Calculations on HfPdNi2Ge2 (P4mm, No. 99) (under biaxial strain of +2% in the (001) plane) with DFT-PBEsol yield an average in-plane normal stress (+ tensile, − compressive) of 2.513 GPa.

Calculations on TiSnPtS6 (R3) (+1.2% biaxial strain in the (0001) plane) with DFT (LDA) yield an average in-plane normal stress (+ tensile, − compressive) of 1.207 GPa.

Calculations on CaPbHf2O6 (Imm2, No. 44) (under biaxial strain of +3% in the (100) plane) with DFT-PBEsol yield an average in-plane normal stress (+ tensile, − compressive) of 8.730 GPa.

With WC, we obtain for Y3Rh2Ag (P4/mmm, No. 123) (under biaxial strain of +1.5% in the (001) plane) an average in-plane normal stress (+ tensile, − compressive) of 1.671 GPa.